compound & space group & case & functional & remark & result \\
\hline
Σ11 (113)[1-10] symmetric tilt grain boundary in rock-salt MgO & - & - & r2SCAN & not checked against measurements & W$_{sep}$ 1.72 J/m2 \\
gas-phase reaction RuCpEt(CO)2 → RuCpEt(CO) + CO & - & - & a collision-limit estimate on CCSD(T)//PBE0-D3(BJ) & not checked against measurements & upper-bound log10 k(p→∞) at 200 °C, with k in s⁻¹ 2.4; upper-bound log10 k(p→∞) at 300 °C, with k in s⁻¹ 5.1; upper-bound log10 k(p→∞) at 400 °C, with k in s⁻¹ 7.0 \\
hydrogenated amorphous silicon carbide (SiC:H) with 42% H (modelled as Si40C44H60) & - & one CO2 molecule, at one cell's bottleneck, in a ring of 9 Si and 9 C atoms, centred 1.19 Å from the nearest atom of the undisturbed glass, closest contact C to H 1.90 Å & transition-state theory on r2SCAN+rVV10 & not checked against measurements; the glass is a bond-switching model; for the intact gas, which may also react with the glass; uncertain by an order of magnitude or more; a real film may be far more permeable & base-10 logarithm of the gas permeability of that cell in mol/(m·s·Pa) at 25 °C in the dilute limit -53.2; base-10 logarithm of the gas permeability of that cell in mol/(m·s·Pa) at 200 °C in the dilute limit -39.5; base-10 logarithm of the gas permeability of that cell in mol/(m·s·Pa) at 400 °C in the dilute limit -32.5 \\
zincite (zinc oxide) & - & Ir at the Zn position & HSE06 & - & d$_{NN}$(Ir–O) at q = 0 2.02 Å; displacement of Ir from the lattice site in charge state 0 0.39 Å \\
(001)-oriented SrVO$_3$/P4mm-KNbO$_3$/SrVO$_3$ heterostructure with SrO-terminated electrodes under short-circuit boundary conditions & - & abrupt interfaces, cubic-phase perovskite SrVO$_3$ strained to match a single-domain, NbO$_2$-terminated film of 17 cation planes & r2SCAN+rVV10 & not checked against measurements & out-of-plane lattice strain in the center of the film relative to bulk under the same in-plane strain -0.7 %; mean out-of-plane polar shift between the cation and anion sublattices in the bulk 0.14 Å \\
Cu2O & Pn-3m & interstitial H next to interstitial H, charge 0, C1 symmetry, local vibrational mode: the 4th highest of 6 found about its light atoms, a bend or wag of H across its bond to O & r2SCAN & the structure may be metastable in r2SCAN; the defect has a further local mode, which wasn't calculated & change in harmonic vibrational frequency on ¹⁸O labelling of one ¹⁶O lying 0.98 Å from the H of the defect -2.3 cm⁻¹ \\
cluster of 6 Al atoms on Ru(0001) & - & adsorbed without reacting with the surface & r2SCAN+rVV10 & this method missed its lab check; a much lower form may have been missed; a larger cell may hold a lower, longer shape & energy of the heaped or upright form less the flat-lying form 3.39 eV \\
gaseous RuF2 & - & name: ruthenium difluoride & ωB97X-D3(BJ) & - & distance from the ruthenium centre to a ligand fluorine atom 1.877 Å; ∠F–Ru–F 180 deg \\
hydrogen interstitial (H_i) in low-density amorphous InGaZnO$_4$, density 5.53 g/cc & - & Fermi level at the conduction band minimum (CBM), statistics over 32 possible electron trap sites & DD-PBE0 & a learned potential made the glass & sites stable in the +1 charge state, as a share of all sites 56 %; sites stable in the -1 charge state, as a share of all sites 44 % \\
L12 HfIr$_3$ & - & - & RPBE + Boltzmann transport & the same calculation in r2SCAN missed its lab check & ρ$_{ph}$(295 K) 12.5 micro-ohm cm; ρ$_{ph}$(373 K) 15.7 micro-ohm cm; ρ$_{ph}$(673 K) 28.1 micro-ohm cm \\
gaseous Re(NMe2) & - & name: (dimethylamido)rhenium & ωB97X-D3(BJ) & - & ZPVE 2.214 eV \\
the aqueous half-reaction [SnF2(OH)2(H2O)2] + 2 H⁺ + 2 e⁻ ⇌ [SnF2(H2O)] + 3 H2O & - & - & DLPNO-CCSD(T)/CBS//B3LYP-D4 plus ωB97M-V/SMD solvation with no outer waters & the same calculation in ωB97M-V/SMD missed its lab check; the method's mean absolute error on like measurements is 0.29 V & standard reduction potential vs. SHE 0.35 V \\